Crystal, Space group, Case, Functional, Total magnetic moment per atom [μB per atom]
In1 Mg2 Mo1 O6, R3, "biaxial ε∥ = -1%, (0001) plane", r2SCAN, 0.10
Cs4 F10 Ti1 V1, C2/m, in the unit cell of Rb4TiVF10, PBEsol, 0.19